Simulation summary

Compound	Symmetry	Theory	ΔH_f [eV/atom]
Li2Si13C13	P3m1	PBEsol	-0.23